Computed values

Formula, Symmetry, Case, Method, ΔV/V [%]
ScInAl2N4, R-3m, at 7.5 GPa, r²SCAN, -2.991
Ge1 Mo1 Si1, "P3_212, trigonal", at 3 GPa, HSE06, -1.378